Computed values

[harmonic transition-state theory on rev-vdW-DF2] reaction Ru(CH3)(Cp)* → Ru(Cp)* + CH3* on Ru(0001) (remark: this method missed its lab check on barriers; no saddle, as the path falls straight to the products): log10 of the forward rate coefficient in s⁻¹ at 200 °C = 8.1, log10 of the forward rate coefficient in s⁻¹ at 300 °C = 8.8, log10 of the forward rate coefficient in s⁻¹ at 400 °C = 9.2, log10(k_rev/s⁻¹) at 300 °C, per site at unit coverages = 4.7
[harmonic transition-state theory on RPBE//rev-vdW-DF2] splitting of CCHCHCHCCHC* into co-products CCHCHCHC* and CHC* on the (111) face of iridium: log10 of the forward rate coefficient in s⁻¹ at 200 °C = -1.1, log10 of the forward rate coefficient in s⁻¹ at 300 °C = 1.7, log10 of the forward rate coefficient in s⁻¹ at 400 °C = 3.6, log10(k_rev/s⁻¹) at 300 °C, per site at unit coverages = 0.6
[harmonic transition-state theory on RPBE//rev-vdW-DF2] splitting of Mo(CH3)Cl* into co-products MoCl* and CH3* on the (321) face of molybdenum: log10 of the forward rate coefficient in s⁻¹ at 200 °C = 11.0, log10 of the forward rate coefficient in s⁻¹ at 300 °C = 11.3, log10 of the forward rate coefficient in s⁻¹ at 400 °C = 11.6, log10(k_rev/s⁻¹) at 300 °C, per site at unit coverages = 6.5
[harmonic transition-state theory on rev-vdW-DF2] elementary step CH3OH* → CH2OH* + H* on CO-covered Rh(111) with 6.0 preadsorbed CO per nm², surface cell area 1.01 nm² (remark: this method missed its lab check on clean surfaces' barriers): log10 of the forward rate coefficient in s⁻¹ at 200 °C = 6.4, log10 of the forward rate coefficient in s⁻¹ at 300 °C = 7.5, log10 of the forward rate coefficient in s⁻¹ at 400 °C = 8.3, log10(k_rev/s⁻¹) at 300 °C, per site at unit coverages = 7.3
[harmonic transition-state theory on r2SCAN+rVV10//rev-vdW-DF2] reaction MoO(OH)* → MoO* + OH* on Mo/Si-terminated tetragonal MoSi2(110) (remark: the same calculation in rev-vdW-DF2 missed its lab check on barriers): log10 of the forward rate coefficient in s⁻¹ at 200 °C = -7.3, log10 of the forward rate coefficient in s⁻¹ at 300 °C = -3.8, log10 of the forward rate coefficient in s⁻¹ at 400 °C = -1.3, log10(k_rev/s⁻¹) at 300 °C, per site at unit coverages = 7.7
[harmonic transition-state theory on r2SCAN+rVV10//rev-vdW-DF2] AlH(CH3)2I* → AlH(CH3)2* + I* on the Al-terminated Al3Ti(110) surface (remark: the same calculation in rev-vdW-DF2 missed its lab check on barriers; a bond is so stretched that an adsorbate may be little more than its pieces; the path may not begin at the reactant's pose): log10 of the forward rate coefficient in s⁻¹ at 200 °C = 11.2, log10 of the forward rate coefficient in s⁻¹ at 300 °C = 11.3, log10 of the forward rate coefficient in s⁻¹ at 400 °C = 11.4
[harmonic transition-state theory on r2SCAN+rVV10//rev-vdW-DF2] elementary step C2H6* → 2CH3* on NiAl(110) (Al/Ni-terminated) (remark: the same calculation in rev-vdW-DF2 missed its lab check on barriers; the surface itself rearranges): log10 of the forward rate coefficient in s⁻¹ at 200 °C = -19.4, log10 of the forward rate coefficient in s⁻¹ at 300 °C = -14.1, log10 of the forward rate coefficient in s⁻¹ at 400 °C = -10.3, log10(k_rev/s⁻¹) at 300 °C, per site at unit coverages = -7.0, log₁₀ of the surface reaction probability per collision from the gas phase at 300 °C = -26.3